1. tantalum hafnium carbide (Ta2HfC3) (No. 71), fixed Ta2TiC3 cell: HSE06 hybrid DFT density of states within about 0.2 eV of the Fermi level 0.216 states/eV per atom
2. Sn2Si3C4Ge (R3m), at 6 GPa: r2SCAN+SOC density of states within about 0.2 eV of the Fermi level 0.099 states/eV per atom
3. V-Au compound VAu (No. 11): AM05 density of states within about 0.2 eV of the Fermi level 0.935 states/eV per atom, mean Fermi velocity 3.192 10⁵ m/s
4. platinum antimonide (Pt7Sb) (No. 225): GGA-PBEsol density of states within about 0.2 eV of the Fermi level 1.095 states/eV per atom